Calculations on Zr3Ga3Al2 (Pmmm) with GGA-PBEsol yield a density of states within about 0.2 eV of the Fermi level of 0.500 states/eV per atom.